Formula  Case  Theory  Remark  Stable charge across the gap of amorphous InGa3Zn2O8 [e]
O vacancy with added Cl near the amorphous Al2O3/amorphous InGa3Zn2O8 interface  0.7 Å into the amorphous Al2O3 from interface 1  HISS  one site in one model; shallow levels aren't counted  1
oxygen vacancy with 2 incorporated hydrogen atoms near the interface of amorphous HfO2 on amorphous InGa3Zn2O8  0.2 Å into the amorphous HfO2 from interface 1  DFT-HSE06  one site in one model; shallow levels aren't counted; the passivant doesn't stay bonded at the defect  4